Calculated properties

BiNaO2 (C2/c) by HSE06 with independent particles, at long wavelengths → long-wavelength birefringence in the independent-particle approximation with HSE06 bands 0.107, long-wavelength refractive index (HSE06-IPA) 2.13